Computed values

When an O atom (neighbours Ga at 1.83 Å (which has 4 O), Ga at 1.90 Å (3 O), In at 2.11 Å (5 O); 2.42 Å from the defect) at an O vacancy holding one H (charge +1; as H on metal; the missing O was bonded to 1 In and 2 Ga; nearest metals Ga at 1.7 Å, In at 2.2 Å, Ga at 2.4 Å, In at 3.2 Å and Ga at 3.6 Å) in amorphous In-Ga oxide (In:Ga = 1:2) is calculated with r2SCAN (remark: not checked against measurements; a learned potential made the glass; without the cell's charged background, about 0.2 eV higher per unit of positive charge; with the core hole its sign may differ), the O 1s BE shift (initial state only) vs. mean O BE of the defect-free film is 0.82 eV and the change in the atom's initial-state O 1s binding energy on introducing the defect is 0.71 eV.

We ran HISS on an N dangling bond (backed by two Si) near the interface of SiO2 on Si3N4 (model 2) (z = 1.6 Å into amorphous Si3N4, with z = 0 at interface 2) (remark: one site in one model; the same calculation in HSE06 missed its lab check) and found that its thermodynamic charge-state transition energy (0/-1) measured from the valence band top of amorphous Si3N4 is 1.64 eV.

We ran binary-encounter-Bethe (BEB) theory on G0W0 levels//ωB97X-D3(BJ) on gaseous HCOF (name: formyl fluoride) (remark: not checked against measurements) and found that its incident electron energy at maximum ionization cross section is 105 eV.

We ran HSE06 on r2SCAN geometries on an O atom (bonded to 4 Zn; to 5 Zn without the defect; 3.02 Å from the defect) at interstitial H (charge -1; as a hydroxyl; nearest metals Zn at 2.3 Å, Zn at 2.3 Å, Zn at 2.4 Å, Zn at 2.6 Å and Zn at 2.9 Å) in a-GaZnO (Ga:Zn = 1:5) (remark: such values missed their lab check; a learned potential made the glass; it may ionize in a larger cell; metals trap two of the electrons, and in HSE06 such forms are almost never as stable as charge +1; includes a lasting rearrangement of the glass) and found that its ¹⁷O C_Q is 1.64 MHz.

When Zn(C2H5) on Pt(111) is calculated with optB88-vdW//rev-vdW-DF2 (remark: the same calculation in rev-vdW-DF2 missed its lab check), the E_f [reference phases: Zn(s), CH4(g), H2(g)] is 0.10 eV.

We ran PBEsol on HSE06 geometries on the Pt_{Ga} defect in wurtzite gallium mononitride in P63mc, No. 186 (charge -1, spin 1, about C3v symmetry, nucleus: Ga with 4 N at 1.90 to 1.96 Å, 3.42 Å from the atom with the most spin, mean of 3 alike) (remark: the isotropic part lacks core polarization) and found that its A_iso(⁶⁹Ga) is -15.7 MHz and its axial hyperfine coupling constant b of ⁶⁹Ga (with A∥ = a + 2b) is 0.62 MHz.

When Ru(cod)(CO)3 adsorbed on Ru(0001) precovered with 10.1 H per nm² (1.59 nm² cell, cod: 1,5-cyclooctadiene) is calculated with optB88-vdW//rev-vdW-DF2 (remark: the same calculation in rev-vdW-DF2 missed its lab check on clean surfaces; a bond is so stretched that an adsorbate may be little more than its pieces; a ligand is bound by another atom than usual; the search may have missed a lower arrangement of the layer), the adsorbate binding energy (negative = attractive) is -3.25 eV and the change in E_ads with respect to the pristine surface (positive = less strongly bound) is 0.68 eV.

When an adsorbed Ti2 cluster on an α-cristobalite SiO2(101) slab with areal densities of 2.4 nm⁻² for OSi(CH3)3 and 2.4 nm⁻² for OH (most favorable adsorption geometry found, cluster unreacted with the surface) is calculated with rev-vdW-DF2 (remark: the same calculation in r2SCAN+rVV10 missed its lab check; may include a change of the surface itself; an atom lies within the surface; rests on an intact structure that is metastable against reacting with the surface; the flat form may be barely stable, or a saddle), the energy gain per atom on clustering of isolated adatoms (positive if clustering is favourable) is 1.64 eV, the binding energy of one atom to the rest of the adsorbed cluster, relative to an isolated adatom (positive if bound) is 3.28 eV, the per-atom energy with the bulk metal as zero is 2.88 eV and the per-atom atomisation energy of the adsorbed cluster into gas-phase atoms, leaving the clean slab is 2.50 eV.

We ran r2SCAN+rVV10//rev-vdW-DF2 on the elementary step *Al(CH3CH(CH2)CH3)(CH2CHCH2) → *Al(CH3CH(CH2)CH3) + *CH2CHCH2 on Ni2Al3(10-11) (Al termination) (remark: the same calculation in rev-vdW-DF2 missed its lab check; the saddle has no imaginary mode on a rigid slab; the barrier may be too low, as DFT didn't follow the whole path) and found that its E_a from the adsorbed reactant is 0.21 eV.

We ran r2SCAN on C on Sb's site at the Sb core of the 30° Shockley partial in GaSb in F-43m (Burgers vector 1/6⟨112⟩, line along ⟨110⟩, glide plane (111), core structure: glide set, with its core atoms paired along the line, one defect per 17.3 Å of line) (remark: this method missed its lab check in Si; includes the potential of a charged line, which depends on the cell) and found that its dislocation binding energy for a Fermi level 0.09 eV above the valence band maximum, positive if attractive is 0.62 eV and its dislocation binding energy for a Fermi level 0.36 eV above the valence band maximum, positive if attractive is 0.62 eV.

We ran PBEsol on r2SCAN geometries on Nb-for-Ru substitution in amorphous Ru50Ta50 (mean value over the sites sampled) (remark: the same calculation in r2SCAN missed its lab check; a learned potential made the glass; only 1 site gave a value; sites were chosen for an easy hop of the host's atom) and found that its ΔE_a vs Ru self-diffusion, vacancy hop (barrier difference − binding) is -0.57 eV.

When a Si atom (in C4H13N2Si; bonded to H and 2 N, and to O of the surface) of the adsorbed product of the step SiH(NMe2)3 → SiH(NMe2)2* + NMe2* on pristine (10-10)-oriented slab of wurtzite-phase ZnO (0.75 nm⁻² coverage) is calculated with HSE06 ΔSCF on r2SCAN+rVV10 geometries (remark: not checked against measurements; the product may have lower forms), the Si 2p3/2 core-level shift with respect to Si with H and 3 N neighbors in free SiH(NMe2)3 is 1.10 eV.